DFT results

r2SCAN+SOC predicts that the neutral tungsten vacancy (VW) (site 1 of 4) in TaW4MoN6 (P3m1) (48-atom cell, from the pure elements) has a formation energy of 0.6 eV.

hybrid DFT (HSE06) gives a neutral O vacancy (next to 1 Ge and 2 Sn) in HfSn2GeO8 (P-4m2) (24-atom cell, from the pure elements) a formation energy of 4.2 eV.

DFT (r2SCAN) gives a neutral Pd vacancy (site 2 of 3) in Y2Pd4Ga3Ge (P-4m2) (30-atom cell, from the pure elements) a formation energy of 1.8 eV.

DFT-PBEsol predicts that the neutral cobalt vacancy (VCo) in HfCoGe (P4/nmm) (24-atom cell, from the pure elements) has a formation energy of 1.4 eV.